{"formula": "Ga2CuIr4Fe", "sg": "P4/mmm, no. 123", "xc": "r2SCAN", "avg. Bader charge (Fe) [e]": 0.91, "avg. Bader charge (Ir) [e]": -0.73, "avg. Bader charge (Cu) [e]": 0.34, "avg. Bader charge (Ga) [e]": 0.84}
{"formula": "Cu6InO8Cl", "sg": "Fm-3m", "xc": "r2SCAN", "avg. Bader charge (Cu) [e]": 1.21, "avg. Bader charge (In) [e]": 2.01, "avg. Bader charge (Cl) [e]": -0.77, "avg. Bader charge (O) [e]": -1.07}
{"formula": "AlTaO4", "sg": "I41md", "xc": "r2SCAN", "avg. Bader charge (Al) [e]": 2.60, "avg. Bader charge (Ta) [e]": 3.06, "avg. Bader charge (O) [e]": -1.42}
{"formula": "RaPaP2O8", "sg": "C2/c, no. 15", "xc": "r2SCAN", "avg. Bader charge (Ra) [e]": 1.76, "avg. Bader charge (Pa) [e]": 2.82, "avg. Bader charge (P) [e]": 3.87, "avg. Bader charge (O) [e]": -1.54}
{"formula": "ordered BaMg1.5Zn0.5Sn2", "sg": "P-4m2, no. 115", "xc": "r2SCAN", "avg. Bader charge (Ba) [e]": 1.23, "avg. Bader charge (Mg) [e]": 1.44, "avg. Bader charge (Zn) [e]": -0.04, "avg. Bader charge (Sn) [e]": -1.69}
{"formula": "AgNbSe2", "sg": "P63/mmc", "xc": "r2SCAN", "avg. Bader charge (Ag) [e]": 0.24, "avg. Bader charge (Nb) [e]": 1.37, "avg. Bader charge (Se) [e]": -0.81}
{"formula": "In7Mg5La", "sg": "Imm2, no. 44", "xc": "r2SCAN", "avg. Bader charge (La) [e]": 1.36, "avg. Bader charge (Mg) [e]": 1.42, "avg. Bader charge (In) [e]": -1.21}
{"formula": "TiF4 (titanium tetrafluoride)", "sg": "P-1, no. 2", "xc": "r²SCAN+rVV10", "avg. Bader charge (Ti) [e]": 2.50, "avg. Bader charge (F) [e]": -0.62}
{"formula": "Al2GaPtSr", "sg": "I4mm, no. 107", "xc": "r2SCAN", "avg. Bader charge (Sr) [e]": 1.37, "avg. Bader charge (Pt) [e]": -2.92, "avg. Bader charge (Ga) [e]": -1.34, "avg. Bader charge (Al) [e]": 1.44}
{"formula": "Bi2Na3SbS6", "sg": "C2/m, no. 12", "xc": "r2SCAN", "avg. Bader charge (Na) [e]": 0.86, "avg. Bader charge (Bi) [e]": 1.38, "avg. Bader charge (Sb) [e]": 1.30, "avg. Bader charge (S) [e]": -1.11}
{"formula": "SnPd14V", "sg": "P4/mmm, no. 123", "xc": "r2SCAN", "avg. Bader charge (V) [e]": 1.30, "avg. Bader charge (Pd) [e]": -0.16, "avg. Bader charge (Sn) [e]": 0.95}
{"formula": "Hf2MoCo", "sg": "P4/mmm", "xc": "r2SCAN", "avg. Bader charge (Hf) [e]": 1.18, "avg. Bader charge (Mo) [e]": -1.13, "avg. Bader charge (Co) [e]": -1.23}
{"formula": "Ga6Pr", "sg": "P4/nbm, no. 125", "xc": "r2SCAN", "avg. Bader charge (Pr) [e]": 1.38, "avg. Bader charge (Ga) [e]": -0.23}
{"formula": "AgPd2Sr", "sg": "R-3m, no. 166", "xc": "r2SCAN", "avg. Bader charge (Sr) [e]": 1.37, "avg. Bader charge (Pd) [e]": -0.58, "avg. Bader charge (Ag) [e]": -0.21}
{"formula": "(N2H5)(N5)", "sg": "P21/c", "xc": "r²SCAN+rVV10", "avg. Bader charge (N) [e]": -0.34, "avg. Bader charge (H) [e]": 0.48}
{"formula": "Ni9VSi2", "sg": "P4/mmm, no. 123", "xc": "r2SCAN", "avg. Bader charge (V) [e]": 1.17, "avg. Bader charge (Ni) [e]": -0.22, "avg. Bader charge (Si) [e]": 0.41}
{"formula": "In5CrMg", "sg": "P4/mmm, no. 123", "xc": "r2SCAN", "avg. Bader charge (Mg) [e]": 1.53, "avg. Bader charge (Cr) [e]": 0.37, "avg. Bader charge (In) [e]": -0.38}
{"formula": "ThCeBa2N4", "sg": "P2/m, no. 10", "xc": "r2SCAN", "avg. Bader charge (Ba) [e]": 1.34, "avg. Bader charge (Ce) [e]": 2.00, "avg. Bader charge (Th) [e]": 2.35, "avg. Bader charge (N) [e]": -1.76}
{"formula": "Ag6UF12", "sg": "R-3", "xc": "r2SCAN", "avg. Bader charge (Ag) [e]": 0.88, "avg. Bader charge (U) [e]": 3.10, "avg. Bader charge (F) [e]": -0.70}
{"formula": "Sn6PbCe3", "sg": "Cmmm, no. 65", "xc": "r2SCAN", "avg. Bader charge (Ce) [e]": 1.32, "avg. Bader charge (Pb) [e]": -0.37, "avg. Bader charge (Sn) [e]": -0.60}
{"formula": "PbZrO3 (lead zirconate)", "sg": "Cm, no. 8", "xc": "r2SCAN", "avg. Bader charge (Pb) [e]": 1.37, "avg. Bader charge (Zr) [e]": 2.66, "avg. Bader charge (O) [e]": -1.34}
{"formula": "In4Se", "sg": "I4/m, no. 87", "xc": "r²SCAN+rVV10", "avg. Bader charge (In) [e]": 0.24, "avg. Bader charge (Se) [e]": -0.95}
{"formula": "B2 ZnPd", "sg": "Pm-3m, no. 221", "xc": "r2SCAN", "avg. Bader charge (Pd) [e]": -0.48, "avg. Bader charge (Zn) [e]": 0.48}
{"formula": "Ga4Ir2RhCa", "sg": "R-3m, no. 166", "xc": "r2SCAN", "avg. Bader charge (Ca) [e]": 1.41, "avg. Bader charge (Rh) [e]": -0.54, "avg. Bader charge (Ir) [e]": -1.31, "avg. Bader charge (Ga) [e]": 0.44}
{"formula": "Na8SiSb4", "sg": "Fd-3m, no. 227", "xc": "r²SCAN+rVV10", "avg. Bader charge (Na) [e]": 0.80, "avg. Bader charge (Si) [e]": 0.02, "avg. Bader charge (Sb) [e]": -1.61}
{"formula": "langbeinite-type Mo3Mg2Tl2O12", "xc": "r2SCAN", "avg. Bader charge (Tl) [e]": 0.84, "avg. Bader charge (Mg) [e]": 1.78, "avg. Bader charge (Mo) [e]": 2.72, "avg. Bader charge (O) [e]": -1.12}
{"formula": "Bi3Ba8AsBr4", "sg": "R-3m, no. 166", "xc": "r²SCAN+rVV10", "avg. Bader charge (Ba) [e]": 1.35, "avg. Bader charge (Bi) [e]": -1.79, "avg. Bader charge (As) [e]": -1.90, "avg. Bader charge (Br) [e]": -0.88}
{"formula": "Rh2FeZr5", "sg": "Pbam, no. 55", "xc": "r2SCAN", "avg. Bader charge (Zr) [e]": 1.27, "avg. Bader charge (Fe) [e]": -2.10, "avg. Bader charge (Rh) [e]": -2.12}
{"formula": "ordered AgI0.8Cl0.2", "sg": "R3m, no. 160", "xc": "r²SCAN+rVV10", "avg. Bader charge (Ag) [e]": 0.38, "avg. Bader charge (I) [e]": -0.33, "avg. Bader charge (Cl) [e]": -0.60}
{"formula": "CoFe3", "sg": "P2/m, no. 10", "xc": "r2SCAN", "avg. Bader charge (Fe) [e]": 0.07, "avg. Bader charge (Co) [e]": -0.20}
{"formula": "C2H9N4O4P", "sg": "Cc, no. 9", "xc": "r²SCAN+rVV10", "avg. Bader charge (C) [e]": 1.94, "avg. Bader charge (H) [e]": 0.41, "avg. Bader charge (P) [e]": 3.66, "avg. Bader charge (O) [e]": -1.46, "avg. Bader charge (N) [e]": -1.34}
{"formula": "Cs2CaCu2Cl6", "sg": "C2/m", "xc": "r²SCAN+rVV10", "avg. Bader charge (Cs) [e]": 0.88, "avg. Bader charge (Ca) [e]": 1.57, "avg. Bader charge (Cu) [e]": 0.59, "avg. Bader charge (Cl) [e]": -0.75}